| crystal | symmetry | method | remark | net magnetization [μ_B/atom] |
|---|---|---|---|---|
| OsYCl | P4/nmm | DFT (PBE) | - | 0.00 |
| Sn2Ni2Ca | P21/m | DFT (PBE) | - | 0.00 |
| Be3Ir2Hf | P6/mmm | DFT (PBE) | - | 0.00 |
| ordered LiI0.5Br0.25Cl0.25 | I-4 | r2SCAN+rVV10 | - | 0.00 |
| C14 Mg2Lu | P63/mmc | r2SCAN meta-GGA | - | 0.00 |
| Ru2HoGe2 | I4/mmm | r2SCAN meta-GGA | 4f moments left out | 0.00 |
| ordered HfSe0.5S1.5 | P-3m1 | rev-vdW-DF2 | - | 0.00 |
| Cr5K2O12 | F-43m | r2SCAN meta-GGA | - | 0.00 |